Computed values

Within LDA, Zr-substituted Ruddlesden-Popper Sr₅Ti₄O₁₃ (1 Zr on Ti sites per 2 f.u.) (stress-free, space group C2, the ideal Ruddlesden-Popper cell's axes a ≤ b, single domain at 0 K and fixed strain) (remark: the same calculation in r2SCAN+rVV10 missed its lab check; functionals disagree on whether it's polar) is found to have an εr along b between E = −1 and +1 MV/cm of 130, a field-induced polarization along b at 1 MV/cm of 11.46 μC cm⁻² and a charged energy density for a b-axis field of 1 MV/cm of 4.69 J/cm³. rock-salt MgO:(Al,N) with 1 Al_Mg and 1 N_O in 16 formula units (most stable ordering found, relaxed to zero stress, space group I4mm, pc axes ordered a ≤ b ≤ c, single domain at 0 K, clamped lattice) was studied in r²SCAN+rVV10 with PBEsol's Born charges and ε∞ (remark: not checked against measurements; r2SCAN+rVV10 misses the rise in permittivity seen in real (Be,Mg)O films), where its ΔD/(ε0 ΔE) along c between E = ±1 MV/cm equals 10.8, its c-axis induced polarization at E = 1 MV/cm equals 0.87 μC cm⁻² and its Wst (1 MV/cm, E ∥ c) equals 0.44 J/cm³. a perovskite SrTiO₃/BaZrO₃ (111) superlattice (1:1 cation-plane layering, stress-free cell, P1 symmetry, pc axes with a ≤ b ≤ c, single domain at 0 K under fixed strain) was studied in PBEsol (remark: the same calculation in r2SCAN+rVV10 missed its lab check; its symmetry isn't settled; omits the quantum motion that keeps real SrTiO3 non-polar), where its cross-plane relative permittivity εr between applied fields of ±1 MV/cm equals 115, its polarization response to 1 MV/cm along the superlattice normal, in the stiffer sense equals 9.90 μC cm⁻², its stored electrical energy per unit volume at 1 MV/cm normal to the layers, in the stiffer sense equals 4.53 J/cm³, its polarization change ΔP from a field of 1 MV/cm perpendicular to the layers, in the softer sense equals 10.37 μC cm⁻² and its energy density stored by a 1 MV/cm field perpendicular to the layers, in the softer (more polarizable) sense equals 4.37 J/cm³. Within LDA, perovskite-type SrZrO₃ in which cadmium replaces 1 of the strontium atoms in 8 formula units (no residual stress, S.G. Pm, a ≤ b ≤ c in the pseudocubic frame, single domain at 0 K under constant strain) (remark: not checked against measurements; the cell is polar, so this may be a frozen ferroelectric's response) is found to have an a-axis large-signal dielectric constant κ for a ±1 MV/cm field swing of 33.6, an electric-field-induced polarisation at 1 MV/cm along the stiffer of the ±a directions of 2.87 μC cm⁻², a Wst (1 MV/cm, E ∥ a, stiffer sense) of 1.43 J/cm³, a ΔPa at E = 1 MV/cm (softer polarity) of 2.90 μC cm⁻² and an energy stored per unit volume at 1 MV/cm along a, in the more easily polarised sense of 1.46 J/cm³. Within r²SCAN+rVV10 with PBEsol's Born charges and ε∞, perovskite SrZrO₃:Zn,Nb (1 Zn_Zr + 2 Nb_Zr per 8 f.u.) (most stable ordering found, relaxed to zero stress, space group P-1, pc axes ordered a ≤ b ≤ c, single domain at 0 K, clamped lattice) (remark: not checked against measurements) is found to have an εr along b between E = −1 and +1 MV/cm of 46.3, a field-induced polarization along b at 1 MV/cm of 4.01 μC cm⁻² and a charged energy density for a b-axis field of 1 MV/cm of 2.01 J/cm³. Within PBEsol, Bi/K co-doped perovskite BaZrO₃ (1 Bi_Ba + 1 K_Ba per 8 f.u.) (most favorable arrangement found, cell and ions relaxed, space group Pm, pseudo-cubic axes with a ≤ b ≤ c, monodomain fixed-strain response at 0 K) (remark: not checked against measurements; the cell is polar, so this may be a frozen ferroelectric's response) is found to have an a-axis large-signal dielectric constant κ for a ±1 MV/cm field swing of 45.7, an electric-field-induced polarisation in the a direction at 1 MV/cm of 3.95 μC cm⁻² and a capacitive energy density at an a-axis electric field of 1 MV/cm of 1.98 J/cm³.